Computed values

Within DFT-r2SCAN, cleavage through a sheet of Ni on Ir sites in the (111) plane of Ir (Fm-3m) (3.91 Ni per nm² or 1 per 4 primitive cells of the plane, neutral cell, cut between atomic planes 2.22 Å apart) (remark: r2SCAN probably overstates the clean faces' magnetism) is found to have an unrelaxed cleavage energy at full separation of 5.149 J m-2.